DFT results

At the harmonic transition-state theory on RPBE//rev-vdW-DF2 level, CH$_3$CH$_2$CH* dissociation to CH$_3$CH$_2$C* + H* at the (111) surface of nickel (remark: the saddle is mainly another motion than the bond's breaking) shows a log10 of the forward rate coefficient in s⁻¹ at 200 °C of 11.9, a log10 of the forward rate coefficient in s⁻¹ at 300 °C of 12.0, a log10 of the forward rate coefficient in s⁻¹ at 400 °C of 12.2 and a lg(k$_{rev}$/s⁻¹) at 300 °C, site-normalised, unit coverages of 6.7.
According to B3LYP-D4/C-PCM, the fourth intermediate in the aqueous cleavage of the Si-N bond of Si(NH2)2F-NHSiH3 (a cluster model of silicon nitride) by H3PO4 (6 further explicit waters, etchant at 1 mol/L, associative path; at this point: adduct) has a silicon–nitrogen separation along the bond to the leaving group of 1.940 Å.
According to HSE06, an O vacancy in amorphous InGaZnO4 (mean over 3 sites with 1 In + 3 Zn around the O site, Fermi level at the conduction band minimum, against ½O2) (remark: a learned potential made the glass; not checked against measurements) has an E$_{form}$, charge state +2 of 2.91 eV.
According to r2SCAN, Mg/Hf co-substituted wurtzite AlN with cation-site fractions of 16.7% Mg and 16.7% Hf ((0001) film at +1% biaxial strain, one quasi-random Al32Mg8Hf8N48 cell) (remark: not checked against measurements) has a unit-cell dimension a of 3.272 Å and a unit-cell edge c of 4.992 Å.
At the one-shot HSE06 on r2SCAN+rVV10 orbitals and geometries level, a free-standing (101) film of 5 cation layers cut from tetragonal (P42/nmc) ZrO2 (indexed on a 3.6 × 3.6 × 5.2 Å cell, 1×2 cell, bare) (remark: not checked against measurements) shows a surface energy γ (mean of both faces) of 1.12 J/m2, an E − E(bulk monoclinic P21/c) of 415.7 meV per cation and an energy of the uncleaved crystal above the bulk monoclinic phase (space group P21/c) of 96.6 meV per cation.
At the transition-state theory on rev-vdW-DF2//r2SCAN+rVV10 level, the reaction MoOF4 → MoOF4* (in which the surface's Si-H bond parts) on Si(100)-(2×1) with H-Si-Si-H surface dimers (one H per dimer atom) (1.18 nm² cell, gas at 10 Pa) (remark: this method missed its lab check on sticking probabilities; a higher saddle may lie on the way; a spin crossing wasn't calculated; an electron probably moves on adsorption; its electronic state is in doubt; other bonds change too; the path was followed in a higher electronic state; with estimated vibrations) shows a log10 of the net rate per site in s⁻¹ at 150 °C, ignoring competing reactions of -10.7, a log10 of the net rate per site in s⁻¹ at 250 °C, ignoring competing reactions of -8.7, a log10 of the net rate per site in s⁻¹ at 350 °C, ignoring competing reactions of -8.6 and a log10 of the net rate per site in s⁻¹ at 450 °C, ignoring competing reactions of -9.1.
According to r2SCAN+rVV10, Au/Rh(111) (single adatom) (unreacted with the surface) (remark: this method missed its lab check; the slab's magnetism may be an artefact) has an adsorption energy relative to the isolated gas-phase atom (positive = exothermic) of 3.47 eV.
At the r2SCAN on r2SCAN+rVV10 geometries level, reacted PF5 (split into F4HOP (with OH from the slab, with no bond to the surface) and F (on Al)) on hydroxylated α-Al$_2$O$_3$(0001) (15.3 bridging OH/nm²) (coverage 0.73 per nm²) (remark: other products may be lower) shows an E$_{vac}$(with adsorbate) − E$_{vac}$(without adsorbate) of 0.85 eV.
At the rev-vdW-DF2 level, NH* on Mo(111) (1.2 nm² cell) (remark: the surface itself rearranges) shows a work function of the adsorbate-covered surface at 17.5 per nm² of 3.79 eV, a mean net charge per adsorbate from Bader analysis, coverage 17.5 per nm² of -0.83 e, a work function of the adsorbate-covered surface at 19.1 per nm² of 3.33 eV and a mean net charge per adsorbate from Bader analysis, coverage 19.1 per nm² of -0.82 e.
According to PBE0-D3(BJ)//ωB97X-D3(BJ), gaseous CH2OH (name: hydroxymethyl radical) (remark: not checked against measurements; the ion is at best metastable) has a VDE of the anion of 0.46 eV.
At the optB88-vdW//r2SCAN+rVV10 level, the reaction Hf(NEtMe)4 → C12H31HfN4* + H* (by C-H scission; Hf(NEtMe)4 = tetrakis(ethylmethylamido)hafnium) at a full inhibitor layer of acetylacetone (enol) (bound by Hacac → C5H7O2* + ½ H2; 2.5 per nm²), less one molecule per cell, on bare Ru(0001) (1.57 nm² cell) (remark: not checked against measurements) shows an E$_{TS}$ relative to the separated reactants of -0.62 eV, an activation barrier from the adsorbed state of 0.84 eV and a ΔE‡ shift of the TS level by the inhibitor (inhibited − uninhibited, best site on each) of 2.01 eV.
According to r2SCAN+rVV10, a free-standing (100) film of 7 cation layers cut from antipolar orthorhombic (Pbca) Hf0.5Zr0.5O2 (indexed on a 10.0 × 5.2 × 5.1 Å cell, Hf and Zr in alternate planes, bare) (remark: not checked against measurements; the k-mesh can miss a band edge) has an electron affinity from the bulk band edge for the surface with the higher vacuum level of 3.43 eV and a bulk-referenced electron affinity (lower-vacuum-level side) of 3.30 eV.
At the HSE06 level, substitutional Al at the In site with added H near the interface between amorphous Al$_2$O$_3$ and bixbyite In$_2$O$_3$(001) (6.6 Å into the bixbyite In2O3 from interface 1) (remark: one site in one model) shows a spin-only total magnetic moment of the supercell, charge state +1 of 0.00 μ_B.
At the transition-state theory on optB88-vdW//r2SCAN+rVV10 (no better than guessing on published processes) level, the initial uptake of tetrakis(ethylmethylamido)hafnium after the inhibitor 3-hexyne (100 Pa; a full layer wherever it stays) on clean W(110) vs. a-Si$_3$N$_4$, σ(NH$_2$) = 4.3 nm⁻², σ(NH) = 4.3 nm⁻² (precursor at 10 Pa) (remark: r2SCAN+rVV10 missed its lab check on sticking probabilities; first steps on ideal surfaces, not a film's selectivity; one patch of a glass that a learned potential made; the slab has a lower form; this approach missed its lab check on selectivity; uptake on W(110) is rough) shows a base-10 logarithm of the uptake rate on W(110) relative to Si$_3$N$_4$ at 150 °C of -23.6, a base-10 logarithm of the uptake rate on W(110) relative to Si$_3$N$_4$ at 250 °C of -21.0 and a base-10 logarithm of the uptake rate on W(110) relative to Si$_3$N$_4$ at 350 °C of -18.2.
According to r2SCAN, F on O's site in amorphous In-Ga-Zn oxide (In:Ga:Zn = 5:1:3) (charge +1, as a fluoride ion, with F bonded to In at 2.17 Å, In at 2.21 Å, In at 2.52 Å) (remark: a learned potential made the glass) has a harmonic frequency of the defect's highest localized mode with the host clamped of 381 1/cm and a net atomic charge of that F from Bader analysis of -0.81 e.
According to r2SCAN ΔSCF on HSE06 geometries, an Al atom (bonded to 4 O at 1.77 to 1.98 Å and 1 Si at 2.58 Å; 1.5 Å from the defect's centre; 0.2 Å into the amorphous Al2O3 from the interface) at an O vacancy (charge 0; 0.5 Å into the amorphous SiO2 from the interface) in a stack of amorphous Al2O3 on amorphous SiO2 (remark: atoms' shifts narrowly missed their lab check; one small model of the interface; the frozen core made Al's shifts 12% off in test molecules) has an aluminum 2p binding energy minus its average over the interior of the amorphous Al$_2$O$_3$ lacking the defect of -0.32 eV.
At the r2SCAN level, the Σ9 (111)/(-1-15)[1-10] asymmetric tilt grain boundary in CsCl-type IrAl (remark: not checked against measurements) shows a separation energy of 3.44 J/m2.
According to transition-state theory on rev-vdW-DF2//r2SCAN+rVV10, the reaction [C6H5S]* + HfCp(NMe2)3 → NMe2* + [C6H5S]Hf(C5H5)(NMe2)2 (HfCp(NMe2)3 = (cyclopentadienyl)tris(dimethylamido)hafnium) at a full inhibitor layer of benzenethiol (bound by PhSH + NH2* → C6H5S* + NH3; 3.4 per nm²) on amorphous Si3N4 with 4.3 NH2 and 4.3 NH per nm² (1.16 nm² cell, gas at 10 Pa) (remark: not checked against measurements; from a constrained structure, not a true saddle; its edge-sharing tetrahedra may be unusually reactive; one patch of a glass that a learned potential made; the final products' energy is unknown; the slab has a lower form; with estimated vibrations) has a log10 of the net rate per site in s⁻¹ at 150 °C, ignoring competing reactions of -65.3, a log10 of the net rate per site in s⁻¹ at 250 °C, ignoring competing reactions of -53.7 and a log10 of the net rate per site in s⁻¹ at 350 °C, ignoring competing reactions of -45.7.
According to scalar-relativistic CCSD(T), a single gas-phase pair of neutral N and Sc atoms (lowest electronic state found, classical scattering by the repulsive part of the potential, by centre-of-mass energy) (remark: not checked against measurements; less sure, as one determinant describes the pair poorly; the basis may hold a barely bound electron too tightly) has a diffusion cross-section Q⁽¹⁾ at E = 300 eV of 1.17 Å², a diffusion cross-section Q⁽¹⁾ at E = 1000 eV of 0.521 Å² and a diffusion cross-section Q⁽¹⁾ at E = 3000 eV of 0.207 Å².
At the HSE06 (relaxed in HSE06) level, oxygen vacancy in amorphous In–Zn–O (In:Zn = 1:5) (150-atom sample no. 6) (remark: a learned potential made the glass; not checked against measurements; the RPA puts such levels lower in energy; corrected for the glass's own relaxation) shows an energy separation E$_C$ − E$_T$ for the +2/0 transition between the lowest-energy sites of the two charge states of -0.24 eV.
According to PBEsol, Ta on Ir's site next to a vacancy of Ir in fcc Ir (Fm-3m) (in the lowest form on its migration path) (remark: a rival form or path lies close; this method missed its lab check) has a lowest principal elastic dipole moment (positive sign: defect expands the lattice) of -8.6 eV, a middle principal value of the elastic dipole tensor P$_{ij}$ (positive = expands the crystal) of -5.0 eV and a largest principal value of the elastic dipole tensor (positive for lattice expansion) of -4.6 eV.
At the HSE06 level, an adatom of Pt on free-standing monolayer 2H-MoTe2 (remark: the defect holds the carrier little better than the perfect sheet does; the same atoms are lower as another defect; such values missed their lab check) shows a (0/−1) charge transition level above the VBM of 1.68 eV, a (0/−1) charge transition level below the CBM of -0.11 eV and a charge-state transition energy E(0/-1) on the absolute vacuum scale of -3.54 eV.
At the r2SCAN-D4//ωB97X-D3(BJ) level, the removal of one bromine atom from an isolated MoCl$_2$Br molecule to leave MoCl$_2$ (remark: not checked against measurements) shows a BDE(0 K) of 3.45 eV.
According to rev-vdW-DF2//r2SCAN+rVV10, the reaction BCl3(g) + H* → BCl2* + HCl(g) (exchange with a surface group; the two bonds swap partners) at a surface Ge atom next to Si on Si(001)-2x1:H (2.36 nm² cell) (remark: not checked against measurements) has a binding energy before reaction (negative if bound) of -0.25 eV, a reaction energy from separated reactants to separated products of 0.48 eV, an E(adsorbed products) − E(separated reactants), before desorption of 0.32 eV and a ΔE$_{des}$ of the gaseous product of 0.16 eV.
According to r2SCAN+rVV10, monoclinic (P21/c) ZrO2 with La on 12.5% of the cation sites and compensating vacancies on 3.12% of the O sites, with the dopants filling adjacent cation planes in turn, normal to the polar phase's a axis (stress-free, Zr28La4O62 cell) has a mean Bader charge on La atoms of 2.14 e, a mean Bader charge on Zr atoms of 2.67 e and a mean Bader charge on O atoms of -1.34 e.
According to r2SCAN, an O atom (bonded to 1 In and 2 Zn at 1.89 to 2.02 Å) in amorphous In-Ga-Zn oxide (In:Ga:Zn = 3:1:1) (defect-free, quenched sample 3) (remark: such values missed their lab check; a learned potential made the glass) has a ¹⁷O quadrupolar coupling constant C_Q of 5.00 MHz and an electric field gradient asymmetry parameter of 0.78.
At the HSE06 on r2SCAN geometries level, a Zn atom (neighbours O at 1.93, 1.97, 2.01, 2.18 and 2.37 Å; nearest metal Ga at 2.95 Å; 4.99 Å from the defect) at an O vacancy holding one H (charge 0; as H on metal; the missing O was bonded to 2 Ga and 1 Zn; nearest metals Ga at 1.9 Å, Ga at 2.0 Å, Zn at 2.3 Å, Ga at 3.2 Å and Ga at 3.3 Å) in amorphous gallium-zinc oxide (5:1 Ga:Zn) (remark: a learned potential made the glass; it may ionize in a larger cell; this form is never the stable one in HSE06) shows a s-orbital spin population in the atom's PAW sphere of 0.005 electrons, a spin-up minus spin-down p occupancy of the atom's PAW sphere of 0.003 electrons and a n$_d$↑ − n$_d$↓ in the atom's PAW sphere of 0.001 electrons.
At the HSE06 + Boltzmann transport with a constant mean free path level, Zr2Ga3 (Fdd2) (r2SCAN structure, axes c < a < b) (remark: the same calculation in r2SCAN missed its lab check) shows an apparent carrier conc. n$_{Hall}$ at 295 K (from magnitude of avg. R$_H$) of 1.34 ×10²² cm⁻³ and a Hall mobility per nm of mean free path at 295 K of 2.36 cm² V⁻¹ s⁻¹.
At the HSE06 level, Ti-site Sn (Sn$_\text{Ti}$) in anatase TiO$_2$ (charge +1, spin 1/2, about C2v symmetry, nucleus: O with 2 Ti at 2.13 Å and 1 Sn at 2.19 Å, with the most spin) shows a smallest-magnitude principal value of the ¹⁷O hyperfine tensor of 78.3 MHz, an oxygen-17 hyperfine interaction tensor eigenvalue with the middle absolute value of 79.3 MHz, an oxygen-17 hyperfine interaction tensor eigenvalue farthest from zero of -307 MHz and a core-polarisation term of the isotropic ¹⁷O HFCC of 111 MHz.
At the RPBE ΔSCF on r2SCAN+rVV10 geometries level, a C atom (bonded to 2 H and 2 C) of gaseous 1-methylcyclopentadiene (MeCpH) (isolated molecule) shows an E$_B$(C 1s) (E$_{vac}$ = 0, calibrated to one experimental line) of 290.68 eV and a C 1s chemical shift referenced to the carbon atom bonded to 4 H in the free CH$_4$ molecule of -0.16 eV.
At the rev-vdW-DF2 level, NH* on Pt(111) (1.29 nm² cell) (remark: the surface itself rearranges; at best metastable in rev-vdW-DF2; lies above a mixture of thinner and denser layers in rev-vdW-DF2) shows a work function of the adsorbate-covered surface at 12.4 per nm² of 2.86 eV and a mean net charge per adsorbate from Bader analysis, coverage 12.4 per nm² of -0.50 e.
According to r2SCAN-D4//ωB97X-D3(BJ), the gas-phase dissociative electron attachment e⁻ + BMe2I → BMeI + CH3⁻ (remark: not checked against measurements) has a thermochemical onset at 0 K of 4.22 eV.